Simulation summary

Task: estimate the DFT-r2SCAN result for S_N in In2NSb (#115) (1 out of 8).
Answer: N(E) within ~0.4 eV of EF 0.320 states/eV per atom